First-principles data

## Cs3InI4 (Im-3m), (110) surface, against: Si
band alignment in G0W0 (on r2SCAN's bands) results
remark: about 0.9 eV less on a face of like energy; the crystal distorts in a learned potential
G0W0 electron injection barrier from Si at the most stable facet: 2.80 eV